With r²SCAN+rVV10, we obtain for a freestanding HfO₂ membrane with (100) faces and 6 cation layers, derived from the polar oIII polymorph (Pca2_1) (P ∥ c, 1 HCl(ads) per face, 25 Å² cell) (remark: not checked against measurements) a ratio of mid-film to bulk polar displacement along the bulk polar direction of 93 %, a mid-film cation–anion polar displacement (in-plane magnitude) of 0.267 angstrom and a magnitude of the cation off-centring relative to the anions, perpendicular to the surface, at the centre of the film of 0.000 angstrom.
Calculations on a freestanding ZrO₂ membrane with (100) faces and 6 cation layers, derived from the polar oIII polymorph (Pca2_1) (polar axis along c, 1 O replaced by NH on each surface per 26 Å² cell) with r²SCAN+rVV10 (remark: not checked against measurements) yield a ratio of mid-film to bulk polar displacement along the bulk polar direction of 75 %, a mid-film cation–anion polar displacement (in-plane magnitude) of 0.219 angstrom and a magnitude of the cation off-centring relative to the anions, perpendicular to the surface, at the centre of the film of 0.000 angstrom.
Calculations on a free-standing (101) film of 12 cation layers cut from polar orthorhombic (Pca21) Hf0.5Zr0.5O2 (polar axis c, Hf and Zr in alternate planes, with 3 H2O taken up on each face and 1 × (H⁺ taken off on the positive face and H⁺ added on the negative face) per 37 Å² cell) with r²SCAN+rVV10 (remark: not checked against measurements) yield a ratio of mid-film to bulk polar displacement along the bulk polar direction of 107 %, a mid-film cation–anion polar displacement (in-plane magnitude) of 0.217 angstrom and an out-of-plane cation displacement relative to the anions at the slab centre (towards the positive face) of 0.219 angstrom.
With r²SCAN+rVV10, we obtain for a free-standing (0001) film of 10 cation layers cut from wurtzite (P63mc) AlN (bare) (remark: not checked against measurements) a ratio of mid-film to bulk polar displacement along the bulk polar direction of 92 %, a mid-film cation–anion polar displacement (in-plane magnitude) of 0.000 angstrom and an out-of-plane cation displacement relative to the anions at the slab centre (towards the positive face) of 0.541 angstrom.